DFT results

We ran r2SCAN+rVV10 on trigonal SrCa₂Bi₂ (P3̄m1) (at 600 K) and found that its 50% quantile of the κ_L-weighted phonon frequency distribution is 29 cm-1 and its 90% quantile of the κ_L-weighted phonon frequency distribution is 66 cm-1.
We ran r2SCAN with spin–orbit coupling on conduction electrons in rhombohedral BaAl₂Sb₂O₇ (R32) and found that its thermopower at 300 K for a doping level of 1e+18 cm⁻³ is -607 μV K⁻¹, its thermopower at 300 K for a doping level of 1e+19 cm⁻³ is -409 μV K⁻¹, its thermopower at 300 K for a doping level of 1e+20 cm⁻³ is -212 μV K⁻¹ and its thermopower at 300 K for a doping level of 1e+21 cm⁻³ is -45 μV K⁻¹.
We ran r2SCAN+rVV10 and r2SCAN on rhombohedral CdInPS (R3m) and found that its maximum longitudinal piezoelectric modulus e is 0.28 C/m², its maximum longitudinal piezoelectric strain constant is 3.6 pC/N, its max. shear d coefficient is 5.6 pC/N, its unsigned hydrostatic piezo coefficient d_h is 0.6 pC/N, its maximum longitudinal piezoelectric voltage coefficient g_33* is 37.7 mV m/N and its maximum thickness-mode electromechanical coupling coefficient k_t² is 0.7 %.
We ran r2SCAN with spin–orbit coupling on conduction electrons in cubic Mg₂HfO₄ (Fd3̄m) and found that its thermopower at 300 K for a doping level of 1e+18 cm⁻³ is -376 μV K⁻¹, its thermopower at 300 K for a doping level of 1e+19 cm⁻³ is -188 μV K⁻¹ and its thermopower at 300 K for a doping level of 1e+20 cm⁻³ is -56 μV K⁻¹.
When holes in PbSb2O6-type CaSb2O6 (P-31m) is calculated with r2SCAN with spin–orbit coupling, the thermopower at 300 K for a doping level of 1e+18 cm⁻³ is 754 μV K⁻¹, the thermopower at 300 K for a doping level of 1e+19 cm⁻³ is 556 μV K⁻¹, the thermopower at 300 K for a doping level of 1e+20 cm⁻³ is 360 μV K⁻¹ and the thermopower at 300 K for a doping level of 1e+21 cm⁻³ is 181 μV K⁻¹.
We ran r²SCAN on monoclinic Ba₂Y₂O₅ (C2/m) and found that its formation energy per atom is -3.35 eV atom⁻¹.
We ran r2SCAN+U on gillardite (Cu₃Ni(OH)₆Cl₂) and found that its root-mean-square displacement of Cu along one axis at 0 K is 0.044 angstrom, its root-mean-square displacement of Ni along one axis at 0 K is 0.042 angstrom, its root-mean-square displacement of O along one axis at 0 K is 0.057 angstrom, its root-mean-square displacement of H along one axis at 0 K is 0.130 angstrom and its root-mean-square displacement of Cl along one axis at 0 K is 0.059 angstrom.
When monoclinic BaMgB₂O₅ (P2₁/c) (at 600 K) is calculated with r²SCAN, the κ_L along a in a single 100 nm grain is 0.71 W m-1 K-1, the lattice thermal conductivity along the b axis within a single 100 nm grain is 1.4 W m-1 K-1 and the intragrain lattice thermal conductivity along c for a grain size of 100 nm is 1.2 W m-1 K-1.
We ran HSE06 with spin–orbit coupling on valence-band holes in rhombohedral AlGeS (R3̄m) and found that its max. power factor/τ (T = 300 K) is 4.4 ×10¹⁰ W/(m K² s), its max. power factor/τ (T = 600 K) is 13 ×10¹⁰ W/(m K² s) and its max. power factor/τ (T = 900 K) is 24 ×10¹⁰ W/(m K² s).
We ran r2SCAN+rVV10 on HgCdTe2 (Pnma) and found that its vibrational Helmholtz energy A_vib at 50 K is 13 meV atom⁻¹, its vibrational Helmholtz energy A_vib at 100 K is 1 meV atom⁻¹, its vibrational Helmholtz energy A_vib at 200 K is -37 meV atom⁻¹, its vibrational Helmholtz energy A_vib at 298 K is -87 meV atom⁻¹, its vibrational Helmholtz energy A_vib at 600 K is -284 meV atom⁻¹ and its vibrational Helmholtz energy A_vib at 1000 K is -607 meV atom⁻¹.
We ran r²SCAN on L12 Fe₃Ga and found that its highest phonon frequency ω_max is 314 cm-1, its phonon band centre is 205 cm-1, its Debye temperature from the mean lattice vibrational frequency is 394 K, its widest phononic band gap is 0 cm-1, its vibrational energy at 0 K is 38.2 meV atom⁻¹ and its specific heat c_v at 298 K is 0.386 J/(g K).
We ran r²SCAN on the Ge 3d XPS peak of A15 V₃Ge (reference: germanium, in space group 227) and found that its binding energy relative to the Fermi level is 28.15 eV, its XPS chemical shift is -1.21 eV, its initial-state contribution to the core-level shift is -0.97 eV and its core-hole screening contribution to the binding energy shift is -0.24 eV.
We ran r2SCAN+U on monoclinic La₂Ni₂O₅ (C2/c) and found that its specific heat c_v at 298 K is 0.386 J/(g K).
When trigonal ZnS (zinc(II) sulfide) (P3m1) is calculated with r²SCAN, the specific heat c_v at 298 K is 0.461 J/(g K).
When monoclinic TaSe₃ (tantalum triselenide) (P2₁/m) (at 600 K) is calculated with r2SCAN+rVV10, the 50% quantile of the κ_L-weighted phonon frequency distribution is 31 cm-1 and the 90% quantile of the κ_L-weighted phonon frequency distribution is 112 cm-1.
We ran r²SCAN on orthorhombic La₃Gd₅O₁₂ (I2₁2₁2₁) (at 600 K) and found that its cubic anharmonic force as a percentage of the harmonic force at classical thermal displacements is 22, its four-phonon percentage of the total scattering rate of heat-carrying phonons is 6 and its percentage of lattice thermal conductivity from wave-like tunnelling is 22.